First-principles data

Formula; Case; Method; Remark; Result
wurtzite Al0.67Sc0.33N with Ca on 4.17% of the cation sites and Hf on 4.17% of the cation sites; stress-free, one quasi-random Al28Sc16Hf2Ca2N48 cell; r2SCAN+rVV10; -; "effective coordination number of Al 4.0; mean bond length of Al 1.913 Å; effective coordination number of Sc 4.0; mean bond length of Sc 2.080 Å; effective coordination number of Hf 4.1; mean bond length of Hf 2.061 Å"
S migration toward the interior of rhodium at its stepped (211) surface; from the most stable adsorbed state of S to its most stable absorbed state at depth ≤ 2.15 Å, at 1.4 atoms/nm²; r2SCAN+rVV10 on rescaled rev-vdW-DF2 geometries; "not checked against measurements; the slab may have a lower magnetic state; the saddle leads to a state with a displaced host atom"; overall barrier (without zero-point energy) 2.93 eV
Cl-covered 4H-SiC(11-20) (bare starting surface, 3.7 Cl nm⁻²); reaction Cl(g) → Cl(surface), surface area of 1.07 nm² per cell; RPBE//r2SCAN+rVV10; r2SCAN+rVV10 missed its lab check on metals; mean reaction energy (from zero up to this coverage) -3.11 eV
adsorbate-free Ru(0001); "surface Ru atom (bonded to 9 Ru, and to F of the adsorbate; level with the adsorbate-free surface's top heavy atom; one of 3 alike) beside intact adsorbed TiF4, adsorbed at an areal density of 0.99/nm²"; r2SCAN+rVV10; -; "shortest bond length Ru-Ru 2.60 Å; longest bond length Ru-Ru 2.74 Å; bond length Ru-F (to the adsorbate) 2.19 Å"
TiN(100), clean surface; "band of the N-Hf stretch of Hf bonded to three Cl and N (mixed with the Ti-N stretch of N bonded to Hf and five Ti; one mode per cell) at the reacting site after the step HfCl4 → HfCl3* + Cl*, in-plane cell area of 1.2 nm²"; DFT-PBEsol; "not checked against measurements; the product may have lower forms"; infrared intensity (per cell, field normal to the surface) 0.5 km/mol
Si3N4 on Si(001); "N atom (bonded to 1 H at 1.02 Å and 2 Si at 1.72 to 1.74 Å; bonded to the added H; 0.1 Å into the amorphous Si3N4 from the interface) at interstitial H (charge +1; 0.9 Å into the amorphous Si3N4 from the interface) in a stack"; r2SCAN ΔSCF on HSE06 geometries; "atoms' shifts narrowly missed their lab check; one small model of the interface; a bond of the stack has broken"; core-level N 1s binding-energy shift (relative to the mean line inside the amorphous Si3N4 without the defect) 0.21 eV
amorphous Ga2O3; Ga atom (bonded to 4 O at 1.83 to 1.88 Å), defect-free, quenched sample 7; HSE06 on r2SCAN geometries; "such values missed their lab check; a learned potential made the glass"; quadrupole coupling C_Q of ⁷¹Ga 7.1 MHz
pristine bixbyite-type In2O3(111); Cl atom (bonded to 2 In of the surface) of reacted SiCl4 (split into Cl3Si (on O) and Cl (on In)), adsorbed at an areal density of 0.56/nm²; PBEsol ΔSCF on r2SCAN+rVV10 geometries; "its lab check passed, but had no case like this; other products may be lower"; core-level Cl 2p3/2 binding energy (from the vacuum level of the adsorbate-free surface, calibrated to one measured line) 203.39 eV